First-principles data

L12 PdCu₃ was studied in HSE06 (remark: doubtful), where its ⟨vF⟩ equals 8.622 10⁵ m/s.
Within TM, YLuV₂Se₈ (space group I-4) (-0.75% biaxial strain in the (001) plane) is found to have a V/N of 24.2 Å^3/atom.
Ti₄RhAg (space group P4/mmm) was studied in MACE-MPA-0 (machine-learned potential), where its bulk elastic modulus equals 141 GPa.
Within r2SCAN-L, LaPdNiP₂ (space group I-4m2) is found to have a V/N of 16.7 Å^3/atom.
SrPtAl (space group P-62m) was studied in vdW-DF3-opt1, where its V/N equals 21.3 Å^3/atom.
LuLaC₂ (space group R-3m) was studied in vdW-DF-C09, where its mean density of states in a window of roughly ±0.2 eV centred on EF equals 1.217 states/eV per atom.
ordered Al₀.₅InGa₀.₅O₃ (space group P-6m2) was studied in r2SCAN (remark: doubtful), where its hole eff. mass (directional harmonic avg.) equals 1.907 m₀.
Y₂Cu₆B (space group Fm-3m) was studied in PBEsol, where its frequency of the lowest Γ-point optical mode (negative values denote imaginary frequencies) equals -53.54 cm⁻¹.
Within PBEsol, ordered Mg₀.₅Zn₀.₅S₀.₂₅Te₀.₇₅ (space group Pmm2) (+3% uniaxial strain along [100], other dimensions held) (remark: doubtful) is found to have a static k value of 10.6.
Within PBEsol, YZn₂Si₂ (space group C2/m) (on the lattice of YAl2Si2) is found to have an average nearest-neighbor distance of 2.599 Å and a mean Zn-site bond distance (CN = 8) of 2.679 Å.
TiNbAu (space group P4/nmm) (at 16 GPa) was studied in PBEsol+SOC, where its mean density of states in a window of roughly ±0.2 eV centred on EF equals 0.875 states/eV per atom.
ZnCd₂Al₃Bi₃Se₃ (space group Cm) was studied in SevenNet-0 (machine-learned potential), where its GH equals 11.67 GPa, its polycrystalline Young's modulus (Hill) equals 31.84 GPa, its VRH Poisson's ratio equals 0.364, its polycrystalline longitudinal sound velocity equals 3.120 km/s, its isotropic aggregate VS equals 1.443 km/s and its Debye temperature from elastic wave velocities equals 154.9 K.